Simulation summary

Within HSE06+D3(BJ), V4Se4Br3Cl (No. 8) is found to have a net magnetic moment μ of 0.67 μB/atom.